crystal	case	method	result
diamond (C)	Ar_i	DD-RSH-CAM	dNN(Ar–C) at q = +2 1.60 Å; dNN(Ar–C) at q = +1 1.50 Å; dNN(Ar–C) at q = 0 1.46 Å
4H-SiC	Ar_i	DD-RSH-CAM	dNN(Ar–C) at q = +2 1.73 Å; dNN(Ar–C) at q = +1 2.01 Å; dNN(Ar–Si) at q = 0 2.01 Å